AgSn2Sb2 [C2/m]
functional: r2SCAN+rVV10
average interband contribution to Im(ε) in the 800–2500 nm range: 18

La5Ru2Sn [I4/mcm]
functional: DFT (r2SCAN)
theoretical fundamental gap including spin–orbit effects: 0.00 eV

YCrOTe2 [C2/m]
functional: DFT (r2SCAN)
fractional change in magnetic moment per fractional change in volume: 0.58
inverse volume compressibility: 63.2 GPa

Ba6O5F [C2/m]
functional: DFT (r2SCAN)
remark: metallic, and in good metals electrons carry most of the heat
Pugh's ratio B/G: 2.06
longitudinal sound velocity: 4.41 km s⁻¹
transverse wave speed cT: 2.39 km s⁻¹
vm: 2.67 km s⁻¹
Debye temperature: 287 K
lower limit of lattice thermal conductivity: 0.67 W/(m·K)

MgIr2Ga [Fm-3m]
functional: DFT (r2SCAN)
minimum iridium–gallium bond distance d_min: 2.63 Å
minimum magnesium–iridium bond distance d_min: 2.63 Å

Ca2MnSbO6 [P2_1/m]
functional: hybrid DFT (HSE06)
theoretical energy band gap: 2.30 eV

Mg4PdPt2Au [R-3m]
functional: DFT (r2SCAN)
D_calc: 10.2 g/cc

Rb3Pu2TiSe6 [C2/m]
functional: r2SCAN+rVV10
minimum titanium–selenium bond distance d_min: 2.69 Å
minimum plutonium–selenium bond distance d_min: 2.92 Å
minimum rubidium–selenium bond distance d_min: 3.35 Å